When NbW2Mo4 in I4mm is calculated with GGA-PBEsol, the bulk modulus K is 277 GPa.
When Cu2B2S2TeSe in C2 is calculated with PET-OMat-S (machine-learned potential), the bulk modulus K is 90 GPa.
We ran GGA-PBEsol on CaLa5Au6 in Immm and found that its bulk modulus K is 70 GPa.
We ran SevenNet-0 (machine-learned potential) on MgCr$_{5}$Te$_{6}$Se$_{2}$ in R3m and found that its bulk modulus K is 53 GPa.
We ran GGA-PBEsol on K$_{2}$PdTe$_{2}$ in Cmc2$_{1}$ and found that its bulk modulus K is 23 GPa.
When ordered ZnSe$_{0.125}$Te$_{0.875}$ in Pmm2 is calculated with r2SCAN meta-GGA, the bulk modulus K is 51 GPa.
We ran SevenNet-0 (machine-learned potential) on Ca$_{2}$PdPt$_{5}$Al$_{4}$ in Cmmm and found that its bulk modulus K is 132 GPa.
We ran MACE-MPA-0 (machine-learned potential) on Mn4Ru8Sb3As in Pm-3m and found that its bulk modulus K is 218 GPa.